* Sc6Ga2AlInN10 in Amm2: PBEsol energy of mixing from Sc3GaAlN5 and Sc3GaInN5 in the I4mm structure 8.493 meV/atom
* Al₂CS in R3m, #160, P on the S site, 25% P: PBEsol lattice constant a 3.402 Å, lattice constant c 18.96 Å, mean distance from the doped site to its nearest neighbour 1.779 Å, change in volume per atom 0.298 %